DFT results

At the DFT-HSE06 level, Au3AlSbP [P21/m] (remark: doubtful: it includes the strain energy of another functional's geometry) shows a formation energy per atom of 0.00 eV/atom.

At the MACE-MPA-0 (machine-learned potential) level, Sr2CuN2O8 [C2/m] shows a formation energy per atom of -1.23 eV/atom.